Computed values

## amorphous Fe79P16W5
r²SCAN results
remark: a learned potential made the glass
material density: 8.014 g cm⁻³
average atomic coordination: 12.4
bond length (mean): 2.581 Å
formation energy per atom: -0.0247 eV per atom

## amorphous In59Ga41 oxide
r²SCAN with HSE06's shift results
remark: a learned potential made the glass
real part of the refractive index at 633 nm: 2.047